Task: estimate the r²SCAN+rVV10 result for C14H8Cl2N4 [P2_1/c].
Answer: average atomic basin volume of carbon from Bader analysis 10.0 Å³, average atomic basin volume of hydrogen from Bader analysis 6.3 Å³, average atomic basin volume of nitrogen from Bader analysis 14.1 Å³ and average atomic basin volume of chlorine from Bader analysis 28.0 Å³

Q: What does r2SCAN give for ZrTi2Pd4As4 [Pm]?
A: The average atomic basin volume of zirconium from Bader analysis is 13.7 Å³, the average atomic basin volume of titanium from Bader analysis is 10.7 Å³, the average atomic basin volume of palladium from Bader analysis is 18.0 Å³ and the average atomic basin volume of arsenic from Bader analysis is 20.5 Å³.

Q: What does r2SCAN give for titanium(III) phosphide [P6_3/mmc]?
A: The average atomic basin volume of titanium from Bader analysis is 9.6 Å³ and the average atomic basin volume of phosphorus from Bader analysis is 21.4 Å³.

Task: estimate the r²SCAN+U result for MgCoF6 [P-31c].
Answer: average atomic basin volume of magnesium from Bader analysis 4.6 Å³, average atomic basin volume of cobalt from Bader analysis 6.1 Å³ and average atomic basin volume of fluorine from Bader analysis 12.8 Å³

Q: What does r2SCAN give for CaRhTeO6 [P312]?
A: The average atomic basin volume of calcium from Bader analysis is 12.3 Å³, the average atomic basin volume of rhodium from Bader analysis is 11.0 Å³, the average atomic basin volume of tellurium from Bader analysis is 8.7 Å³ and the average atomic basin volume of oxygen from Bader analysis is 14.1 Å³.

Q: What does r²SCAN+rVV10 give for Rb2CuFeSe4 [Fddd]?
A: The average atomic basin volume of rubidium from Bader analysis is 27.0 Å³, the average atomic basin volume of copper from Bader analysis is 14.1 Å³, the average atomic basin volume of iron from Bader analysis is 12.4 Å³ and the average atomic basin volume of selenium from Bader analysis is 34.8 Å³.

Q: What does r2SCAN give for K2Al2As2O7 [P-3m1]?
A: The average atomic basin volume of potassium from Bader analysis is 19.1 Å³, the average atomic basin volume of aluminum from Bader analysis is 3.6 Å³, the average atomic basin volume of arsenic from Bader analysis is 21.1 Å³ and the average atomic basin volume of oxygen from Bader analysis is 17.6 Å³.

Q: What does r2SCAN give for MnGeO [Pmn2_1]?
A: The average atomic basin volume of manganese from Bader analysis is 10.7 Å³, the average atomic basin volume of germanium from Bader analysis is 18.3 Å³ and the average atomic basin volume of oxygen from Bader analysis is 12.0 Å³.